Simulation summary

1. Rb4Pt2AsP (Amm2): r2SCAN+rVV10 field gradient Vzz (As) 2.31 ×10²¹ V/m², field gradient's asymmetry (As) 0.06, quadrupole coupling size (As) 17.4 MHz, highest NQR line (As) 8.69 MHz, field gradient Vzz (P) 4.80 ×10²¹ V/m², field gradient's asymmetry (P) 0.30
2. Ca2Ta2VO8 (C2/c): r2SCAN+U electron mass (at 14° from c) 2.6 m_e, electron mass (at 14° from the normal to the bc plane) 7.6 m_e, electron mass (along b) 20 m_e
3. ZrRh (Cmcm): r²SCAN nearest neighbours (Zr–Rh) 2.68 Å
4. Sc2I3Cl (C2/m): r2SCAN+rVV10 energy above hull 26 meV/atom, cohesive energy 3.88 eV/atom, density 4.47 g/cm³, formation energy with spin-orbit coupling -1.516 eV/atom